DFT results

Tricarbonyl(cycloheptatriene)molybdenum adsorbed on a full inhibitor layer of acetylacetone (enol) (bound by Hacac + OH* → C5H7O2* + H2O; 3.6 per nm²), less one molecule per cell, on amorphous Al2O3 with 7.2 OH/nm² (1.11 nm² cell) was studied in transition-state theory on optB88-vdW//r2SCAN+rVV10 (remark: not checked against measurements; one patch of a glass that a learned potential made; the slab has a lower form; with estimated vibrations), where its Arrhenius activation energy of molecular desorption (250 °C) equals 0.78 eV, its log10 of the rate constant of molecular desorption in s⁻¹ (150 °C) equals 8.6, its log10 of the rate constant of molecular desorption in s⁻¹ (250 °C) equals 10.4 and its log10 of the rate constant of molecular desorption in s⁻¹ (350 °C) equals 11.6.

Si2H6 adsorbed on SiOCH model surface of methylated a-SiO2 (2.8 Si-CH3/nm², 1.4 OH/nm²) (1.45 nm² cell) was studied in transition-state theory on rev-vdW-DF2//r2SCAN+rVV10 (remark: not checked against measurements; one patch of a glass that a learned potential made; the slab may have a lower form), where its Arrhenius activation energy of molecular desorption (250 °C) equals 0.31 eV, its log10 of the rate constant of molecular desorption in s⁻¹ (150 °C) equals 11.5, its log10 of the rate constant of molecular desorption in s⁻¹ (250 °C) equals 12.2, its log10 of the rate constant of molecular desorption in s⁻¹ (350 °C) equals 12.7 and its log10 of the rate constant of molecular desorption in s⁻¹ (450 °C) equals 13.0.

Within transition-state theory on r2SCAN+rVV10, tricarbonyl(trimethylenemethane)ruthenium adsorbed on a full inhibitor layer of pyrrole (bound by pyrrole → C4H4N* + ½ H2; 3.9 per nm²) on bare TiN(100) surface (1.78 nm² cell) (remark: not checked against measurements; with estimated vibrations) is found to have a Arrhenius activation energy of molecular desorption (250 °C) of 1.05 eV, a log10 of the prefactor of molecular desorption in s⁻¹ (250 °C) of 19.3, a log10 of the rate constant of molecular desorption in s⁻¹ (150 °C) of 6.8, a log10 of the rate constant of molecular desorption in s⁻¹ (250 °C) of 9.2 and a log10 of the rate constant of molecular desorption in s⁻¹ (350 °C) of 10.8.

Within transition-state theory on rev-vdW-DF2//r2SCAN+rVV10, bis(ethylcyclopentadienyl)ruthenium adsorbed on a full inhibitor layer of butanethiol (bound by BuSH + OH* → C4H9S* + H2O; 3.3 per nm²), less one molecule per cell, on amorphous HfO2 with 6.7 OH/nm² (1.19 nm² cell) (remark: not checked against measurements; one patch of a glass that a learned potential made; with estimated vibrations) is found to have a Arrhenius activation energy of molecular desorption (250 °C) of 0.88 eV, a log10 of the rate constant of molecular desorption in s⁻¹ (150 °C) of 7.7, a log10 of the rate constant of molecular desorption in s⁻¹ (250 °C) of 9.7 and a log10 of the rate constant of molecular desorption in s⁻¹ (350 °C) of 11.1.